Simulation summary

DFT (r2SCAN) run on CaIrAs (#198) finished: N(E_F) with SOC = 0.20 per eV per atom
DFT (r2SCAN) run on SrNi5Sb3 (#63) finished: N(E_F) with SOC = 0.51 per eV per atom
DFT (r2SCAN) run on MnRu2Ir5 (I4/mmm) finished: N(E_F) with SOC = 0.80 per eV per atom, binding energy per atom relative to free atoms (SOC included) = 6.07 eV per atom
r²SCAN+rVV10 run on SrPd4Sb12 (#204) finished: N(E_F) with SOC = 0.62 per eV per atom
DFT (r2SCAN) run on Rh2Pd3Pt2 (#12) finished: N(E_F) with SOC = 1.08 per eV per atom
DFT (r2SCAN) run on Sr2UTiS6 (C2/m) finished: N(E_F) with SOC = 0.25 per eV per atom
DFT (r2SCAN) run on VNiPt4 (C2/m) finished: N(E_F) with SOC = 0.93 per eV per atom, binding energy per atom relative to free atoms (SOC included) = 5.28 eV per atom
DFT (r2SCAN) run on PaCoGeH (P-6m2) finished: N(E_F) with SOC = 0.34 per eV per atom
DFT (r2SCAN) run on Hf3Pd4Sb4 (#6) finished: N(E_F) with SOC = 0.13 per eV per atom
r²SCAN+rVV10 run on rock salt GdSb finished: N(E_F) with SOC = 0.12 per eV per atom
DFT (r2SCAN) run on YMg2Sn (#123) finished: N(E_F) with SOC = 0.32 per eV per atom
DFT (r2SCAN) run on La3Hf2N6 (#139) finished: N(E_F) with SOC = 0.24 per eV per atom, binding energy per atom relative to free atoms (SOC included) = 6.36 eV per atom
r²SCAN+rVV10 run on BiSbPo3 (#160) finished: N(E_F) with SOC = 0.05 per eV per atom
DFT (r2SCAN) run on W2CoNiP4 (#164) finished: N(E_F) with SOC = 0.34 per eV per atom, binding energy per atom relative to free atoms (SOC included) = 5.23 eV per atom
r²SCAN+rVV10 run on Y3ScSb4 (#13) finished: N(E_F) with SOC = 0.13 per eV per atom
DFT (r2SCAN) run on Hf6GeAs3P2 (#12) finished: N(E_F) with SOC = 0.35 per eV per atom
DFT (r2SCAN) run on LaAu8Al4 (#139) finished: N(E_F) with SOC = 0.37 per eV per atom
DFT (r2SCAN) run on Sr2Au4Al3Ge (#115) finished: N(E_F) with SOC = 0.37 per eV per atom
DFT (r2SCAN) run on CrAuSn4 (#124) finished: N(E_F) with SOC = 0.40 per eV per atom
DFT (r2SCAN) run on Pd8CuSb2 (Immm) finished: N(E_F) with SOC = 0.32 per eV per atom
DFT (r2SCAN) run on Sc5Mg4Au (#123) finished: N(E_F) with SOC = 0.74 per eV per atom
DFT (r2SCAN) run on NbW5Mo6 (#71) finished: N(E_F) with SOC = 0.43 per eV per atom
DFT (r2SCAN) run on ZrTaCu (#129) finished: N(E_F) with SOC = 0.89 per eV per atom, binding energy per atom relative to free atoms (SOC included) = 5.71 eV per atom
DFT (r2SCAN) run on TaNb6Mo3 (#11) finished: N(E_F) with SOC = 0.93 per eV per atom
DFT (r2SCAN) run on CrIr5 (#65) finished: N(E_F) with SOC = 0.74 per eV per atom, binding energy per atom relative to free atoms (SOC included) = 6.07 eV per atom
r²SCAN+rVV10 run on K2LiTlSb2 (#72) finished: N(E_F) with SOC = 0.11 per eV per atom
DFT (r2SCAN) run on CoTi2Te4 (C2/m) finished: N(E_F) with SOC = 0.56 per eV per atom
DFT (r2SCAN) run on Ta5Ge (#65) finished: N(E_F) with SOC = 0.60 per eV per atom
r²SCAN+rVV10 run on Cs4Th3PuS8 (#166) finished: N(E_F) with SOC = 0.47 per eV per atom
DFT (r2SCAN) run on Ca8Rh2Ir (#8) finished: N(E_F) with SOC = 0.47 per eV per atom, binding energy per atom relative to free atoms (SOC included) = 3.29 eV per atom
r²SCAN+rVV10 run on Rb4Ce3HfSe8 (#166) finished: N(E_F) with SOC = 0.48 per eV per atom
DFT (r2SCAN) run on Hf2AuAl (Amm2) finished: N(E_F) with SOC = 0.78 per eV per atom